Simulation summary

Calculations on Hg substituting for Zn at the (111) coherent twin boundary in zinc telluride [F-43m, cubic] (twinned by rotation, not reflection, net charge 0) with r2SCAN meta-GGA yield a Bader charge of Hg (on the site nearest the fault plane) of 0.16 e, a distance from Hg to its nearest atom (on the site nearest the fault plane) of 2.805 Å, a Bader charge of Hg (far from the fault) of 0.16 e, a distance from Hg to its nearest atom (far from the fault) of 2.802 Å and a relaxation volume (far from the fault) of 12.3 Å³.
With r2SCAN meta-GGA, we obtain for Zn-site Hg at the (11-20) prism-plane stacking fault in zinc oxide [P6₃mc, hexagonal] (shift vector 1/2[1-101], supercell charge 0) a Bader charge of Hg (on the site nearest the fault plane) of 0.94 e, a distance from Hg to its nearest atom (on the site nearest the fault plane) of 2.099 Å, a Bader charge of Hg (far from the fault) of 0.92 e, a distance from Hg to its nearest atom (far from the fault) of 2.226 Å and a relaxation volume (far from the fault) of 9.5 Å³.